First-principles data

compound & space group & case & functional & remark & result \\
\hline
tetragonal Sr-122 & I4/mmm, tetragonal & - & PBEsol & - & average DOS within approximately ±0.2 eV of the Fermi level 0.566 states/eV per atom \\
HfNbCN & R3m & (11-20) surface, 6.3 Å film & LDA & doubtful & average DOS within approximately ±0.2 eV of the Fermi level 0.426 states/eV per atom \\
trigonal Hf$_{2}$ZrC$_{3}$ & P$\bar{3}$m1, trigonal & (10$\bar{1}$0)-oriented surface, t$_{film}$ = 5.7 Å & r²SCAN+SOC & - & average DOS within approximately ±0.2 eV of the Fermi level 0.639 states/eV per atom \\
full-Heusler Co$_{2}$FeAl & - & - & PBE & doubtful & average DOS within approximately ±0.2 eV of the Fermi level 0.260 states/eV per atom; electron spin polarization in an energy window around E$_{F}$ 62.28 % \\
orthorhombic ordered Mo$_{0.75}$W$_{0.25}$Si$_{2}$ & Immm, orthorhombic & (010)-oriented surface, t$_{film}$ = 11.8 Å & rSCAN & - & average DOS within approximately ±0.2 eV of the Fermi level 0.274 states/eV per atom \\
TiPtSi$_{2}$ & - & slab model of the (010) surface, approximately 13 Å thick, indexed in the ordered unit cell, with Pd on the outermost Pt sites & PBE & - & average DOS within approximately ±0.2 eV of the Fermi level 0.507 states/eV per atom \\
cubic niobium metal & Im$\bar{3}$m, cubic & (110)-oriented surface, t$_{film}$ = 9.4 Å & WC & - & average DOS within approximately ±0.2 eV of the Fermi level 1.344 states/eV per atom \\
monoclinic CrMnAlSb & P2$_{1}$, monoclinic & (001)-oriented surface, t$_{film}$ = 5.0 Å & optB88-vdW & - & average DOS within approximately ±0.2 eV of the Fermi level 0.883 states/eV per atom; electron spin polarization in an energy window around E$_{F}$ -17.87 %; highest spin magnetic moment among all atomic sites 3.713 Bohr magnetons \\
tetragonal molybdenum mononitride & I4/mmm, tetragonal & (110)-oriented surface, t$_{film}$ = 6.0 Å & LDA & - & average DOS within approximately ±0.2 eV of the Fermi level 0.309 states/eV per atom \\
cobalt aluminide & - & slab model of the (110) surface, slab thickness of about 8 Å & RPBE & - & average DOS within approximately ±0.2 eV of the Fermi level 0.698 states/eV per atom \\
rock-salt LuBi & Fm-3m & - & PBEsol & - & average DOS within approximately ±0.2 eV of the Fermi level 0.151 states/eV per atom; Fermi velocity averaged over the Fermi surface 7.602 10⁵ m/s \\
η-AuSn$_{4}$ & Ccce, orthorhombic & (001)-oriented surface, t$_{film}$ = 13.1 Å & PBEsol & - & average DOS within approximately ±0.2 eV of the Fermi level 0.524 states/eV per atom \\
monoclinic NbWS$_{4}$ & Cm, monoclinic & 2D form, 3-layer-thick film & r²SCAN+rVV10 & - & average DOS within approximately ±0.2 eV of the Fermi level 0.436 states/eV per atom \\
fcc cesium & - & (110)-oriented surface, t$_{film}$ = 16.1 Å & PBEsol & - & average DOS within approximately ±0.2 eV of the Fermi level 1.224 states/eV per atom \\
orthorhombic chromium monoboride & Cmcm, orthorhombic & (001)-oriented surface, t$_{film}$ = 15.9 Å & PBEsol & - & average DOS within approximately ±0.2 eV of the Fermi level 0.711 states/eV per atom; electron spin polarization in an energy window around E$_{F}$ 5.03 % \\
AuGa & Pnma & - & PBE+D4 & - & average DOS within approximately ±0.2 eV of the Fermi level 0.270 states/eV per atom \\
monoclinic TaW$_{6}$ & C2/m, monoclinic & (001)-oriented surface, t$_{film}$ = 14.0 Å & PBEsol & - & average DOS within approximately ±0.2 eV of the Fermi level 0.580 states/eV per atom \\
AuAg$_{3}$ & - & slab model of the (111) surface, slab thickness of about 10 Å & PBE & doubtful & average DOS within approximately ±0.2 eV of the Fermi level 0.235 states/eV per atom \\
cubic SnSTe & F$\bar{4}$3m, cubic & (001)-oriented surface, t$_{film}$ = 5.6 Å & PBEsol & - & average DOS within approximately ±0.2 eV of the Fermi level 0.381 states/eV per atom \\
δ′-Ti2N & I41/amd & - & optB86b-vdW & - & average DOS within approximately ±0.2 eV of the Fermi level 0.438 states/eV per atom \\
Zr2CN & R-3m & (11-20) surface, 6.5 Å film & PBEsol & - & average DOS within approximately ±0.2 eV of the Fermi level 0.516 states/eV per atom \\
monoclinic ordered Zr$_{0.5}$Hf$_{0.5}$Si & P2$_{1}$/m, monoclinic & (010)-oriented surface, t$_{film}$ = 3.8 Å & r²SCAN & - & average DOS within approximately ±0.2 eV of the Fermi level 0.490 states/eV per atom \\
TiPt3 & - & (111) film, about 9 Å thick, with Ir for the outermost Pt & LDA & - & average DOS within approximately ±0.2 eV of the Fermi level 0.840 states/eV per atom \\
Fe3Co2Pt & P4/mmm & (110) surface, 5.9 Å film & r²SCAN & - & average DOS within approximately ±0.2 eV of the Fermi level 0.599 states/eV per atom; electron spin polarization in an energy window around E$_{F}$ -46.56 %; highest spin magnetic moment among all atomic sites 3.208 Bohr magnetons \\